Computed values

Ge2InSbTe5 (P3m1, trigonal), neutral Ge vacancy (site 2 of 2), 36-atom supercell, referenced to the pure elements / r2SCAN+rVV10 / defect formation enthalpy ΔHf 0.63 eV
AlIn2P2As (P3m1, trigonal), neutral Al on the P site (next to 1 Al and 3 In), 24-atom supercell, referenced to the pure elements / GGA-PBE (remark: doubtful) / defect formation enthalpy ΔHf 2.67 eV
GaIn3As2Sb2 (Pm, monoclinic), neutral In vacancy (site 2 of 3), 32-atom supercell, referenced to the pure elements / revPBE (remark: doubtful: it includes the strain energy of another functional's geometry) / defect formation enthalpy ΔHf 0.45 eV
Sb2SeTe2 (P1, triclinic), neutral Se vacancy (site 2 of 3), 30-atom supercell, referenced to the pure elements / PBE+D3(BJ) / defect formation enthalpy ΔHf 1.58 eV
tetragonal tungsten disilicide, neutral W vacancy, 27-atom cell, W-rich growth conditions / GGA-PBE (remark: doubtful: it includes the strain energy of another functional's geometry) / defect formation enthalpy ΔHf 3.08 eV
PdTiGe (P31m, trigonal), neutral Ge vacancy (next to 6 Pd and 3 Ti), 27-atom supercell, referenced to the pure elements / PET-MAD-S 1.6 (machine-learned potential) / defect formation enthalpy ΔHf 1.34 eV
SnSSe (P6_3mc, hexagonal), neutral Se vacancy, biaxially strained by +1.6% in the (0001) plane (ordered-cell indices), supercell of 24 atoms, chemical potentials of the pure elements / PBE+D3(BJ) / defect formation enthalpy ΔHf 1.38 eV
Nb3ZrC4 (R-3m, rhombohedral), neutral interstitial C, 32-atom supercell, referenced to the pure elements / revTPSS (remark: doubtful: it includes the strain energy of another functional's geometry) / defect formation enthalpy ΔHf 4.13 eV
NbTaO5 (Pm, monoclinic), neutral Nb on the Ta site, 28-atom supercell, referenced to the pure elements / GGA-PBE (remark: doubtful: it includes the strain energy of another functional's geometry) / defect formation enthalpy ΔHf 0.65 eV
GeSi2O6 (C2, monoclinic), neutral Li in an interstitial position, 36-atom supercell, referenced to the pure elements / GGA-PBE (remark: doubtful: it includes the strain energy of another functional's geometry) / defect formation enthalpy ΔHf -0.03 eV
IrLaSi3 (I4mm, tetragonal), neutral La vacancy, 25-atom supercell, referenced to the pure elements / GGA-PBEsol / defect formation enthalpy ΔHf 4.78 eV
Ti6AlSiC4 (P-6m2), neutral Al vacancy, 48-atom cell, from the pure elements / r²SCAN / defect formation enthalpy ΔHf 3.07 eV
ordered Hf0.5Ti0.5Cl4 (P2, monoclinic), neutral Cl vacancy (site 4 of 4), 30-atom supercell, referenced to the pure elements / DFT-LDA (remark: doubtful: it includes the strain energy of another functional's geometry) / defect formation enthalpy ΔHf 3.68 eV
Sb2Te3 (antimony telluride) (Immm, orthorhombic), neutral Sb vacancy (site 2 of 2), 30-atom cell, Te-rich growth conditions / MACE-MPA-0 (machine-learned potential) / defect formation enthalpy ΔHf -0.45 eV
Al2O3 (alumina) (R-3, rhombohedral), neutral Al vacancy (site 2 of 3), 40-atom cell, O-rich growth conditions / DFT-LDA / defect formation enthalpy ΔHf 5.02 eV
CuO (cupric oxide) (P4_2/mmc, tetragonal), neutral Cu vacancy, 32-atom cell, O-rich growth conditions / GGA-PBEsol / defect formation enthalpy ΔHf 0.12 eV
AlAgLi2N2 (Pmn2_1, orthorhombic), neutral Ag vacancy, 24-atom supercell, referenced to the pure elements / GGA-PBE / defect formation enthalpy ΔHf -0.81 eV
ordered ZnSe0.5Te0.5 (P3m1, trigonal), neutral Zn vacancy (next to 4 Se), 32-atom supercell, referenced to the pure elements / GGA-PBE / defect formation enthalpy ΔHf 2.66 eV
ordered WS1.25Se0.75 (P3m1, trigonal), neutral Se vacancy (site 2 of 3), 36-atom supercell, referenced to the pure elements / GGA-PBE (remark: doubtful: it includes the strain energy of another functional's geometry) / defect formation enthalpy ΔHf 2.25 eV
In5Ga2AlSb8 (Amm2), neutral Ga-on-Sb antisite (next to 2 Ga and 2 In), 32-atom cell, from the pure elements / r²SCAN / defect formation enthalpy ΔHf 1.45 eV
MoW3SSe7 (P3m1, trigonal), neutral Se vacancy (site 7 of 7), 36-atom supercell, referenced to the pure elements / PBE+D3(BJ) / defect formation enthalpy ΔHf 3.09 eV
B4PN3 (P-43m, cubic), neutral P vacancy, 64-atom supercell, referenced to the pure elements / MACE-MPA-0+D3(BJ) (machine-learned potential) / defect formation enthalpy ΔHf 0.68 eV
Hf4SSe6Te (Pm, monoclinic), neutral interstitial Te, 24-atom supercell, referenced to the pure elements / DFT-LDA (remark: doubtful: it includes the strain energy of another functional's geometry) / defect formation enthalpy ΔHf 2.37 eV
Zn2CdSTe2 (Cm, monoclinic), neutral Te vacancy (next to 2 Cd and 2 Zn), 36-atom supercell, referenced to the pure elements / GGA-PBEsol / defect formation enthalpy ΔHf 2.11 eV
ZrHfAl4C5 (R3m, rhombohedral), neutral Hf on the Al site (site 2 of 4), 33-atom supercell, referenced to the pure elements / r²SCAN / defect formation enthalpy ΔHf -0.53 eV
SnPbSeTe (R3m, rhombohedral), neutral Te vacancy, 28-atom supercell, referenced to the pure elements / revTPSS (remark: doubtful: it includes the strain energy of another functional's geometry) / defect formation enthalpy ΔHf 1.61 eV
ordered Mg0.2Zn0.8O (Cm, monoclinic), neutral Zn vacancy (site 1 of 4), 30-atom supercell, referenced to the pure elements / GGA-PBEsol / defect formation enthalpy ΔHf 5.67 eV
GaSr3P3 (Cmce, orthorhombic), neutral Sr vacancy (7-fold site), 28-atom supercell, referenced to the pure elements / PET-OMat-S+D3(BJ) (machine-learned potential) / defect formation enthalpy ΔHf 4.40 eV
Sn3HfS7Se (P3m1, trigonal), neutral S vacancy (site 3 of 7), 36-atom supercell, referenced to the pure elements / PBE+D3(BJ) / defect formation enthalpy ΔHf 1.69 eV
FeInO3 (P6_3/mmc, hexagonal), neutral In vacancy, 30-atom supercell, referenced to the pure elements / GGA-PBEsol (remark: doubtful) / defect formation enthalpy ΔHf 2.97 eV
ordered Al1.5Ga0.5O3 (Cm, monoclinic), neutral O vacancy (site 2 of 6), 40-atom supercell, referenced to the pure elements / MACE-MPA-0 (machine-learned potential) / defect formation enthalpy ΔHf 6.98 eV
MoWSSe3 (Cm, monoclinic), neutral W on the Mo site (next to 3 S and 3 Se), 24-atom supercell, referenced to the pure elements / r2SCAN+D3(BJ) (remark: doubtful: it includes the strain energy of another functional's geometry) / defect formation enthalpy ΔHf 0.32 eV